First-principles data

We ran HSE on DyCrTeO₆ (No. 163) (remark: 4f levels left out) and found that its theoretical band-gap energy is 4.5 eV.

When Nb₂PdPt₉ (No. 123) is calculated with r²SCAN, the bulk resistivity times mean free path along the axis where the product is largest is 30.4 ×10⁻¹⁶ Ω m².

We ran r²SCAN on UMn₄Al₈ (No. 139) and found that its distance between the nearest manganese and aluminum atoms is 2.57 Å and its distance between the nearest uranium and aluminum atoms is 3.03 Å.

When Y₃Mg₃RhCu₂ (No. 189) is calculated with r²SCAN, the bulk resistivity times mean free path along the axis where the product is largest is 21.4 ×10⁻¹⁶ Ω m².

When Rb₃Br₂Cl (No. 71) is calculated with HSE, the theoretical direct band gap is 5.66 eV, the theoretical band gap including spin-orbit coupling is 5.50 eV and the theoretical smallest direct gap including spin–orbit coupling (SOC) is 5.50 eV.

When Mg₂AgGa₉ (No. 123) is calculated with r²SCAN, the unscreened free-electron (Drude) plasma energy is 8.49 eV, the lowest bare plasma energy over all polarisations is 7.76 eV, the lowest plasmon frequency is 13.64 eV, the −ε1/ε2 at 633 nm is 2.3, the αs (opaque sample) is 12 % and the visible light transmittance of a 10 nm film is 12 %.

When Ba₃Pd₄Al₂ (No. 12) is calculated with r²SCAN, the bulk resistivity times mean free path along the axis where the product is largest is 41.9 ×10⁻¹⁶ Ω m².

We ran r²SCAN on Sr₂PdAu₃As₄ (No. 115) and found that its dip position in the reflection spectrum is 540 nm and its reflectivity at the dip is 35 %.

We ran r²SCAN on LaTiTeO₆ (No. 149) and found that its Bader partial charge averaged over La sites is 2.30 e, its Bader partial charge averaged over Ti sites is 2.27 e, its Bader partial charge averaged over Te sites is 2.98 e and its Bader partial charge averaged over O sites is -1.26 e.

When Fr₂NpI₆ (No. 225) is calculated with r2SCAN+rVV10, the energy offset ΔE to the next same-spin valence band is 0.00 eV.

When CaRh₃GaSn (No. 187) is calculated with r²SCAN, the small-sphere absorption in water over the 400–700 nm range is 25 μm²/μm³ and the small-sphere absorption in water over the 700–1350 nm range is 4.8 μm²/μm³.

We ran r2SCAN+rVV10 on BaAs (C2/m) and found that its modulus of the arsenic nuclear quadrupole coupling e²Qq/h is 218 MHz and its highest As NQR frequency is 109 MHz.